crystal; system; theory; length of the new Mo-Si bond in the product [Å]
Si(110) at 1 ML H coverage (one H on every top-layer Si); reaction Si-H* + MoCl5 → Si-MoCl4* + HCl, surface cell area 1.25 nm²; r2SCAN+rVV10; 2.70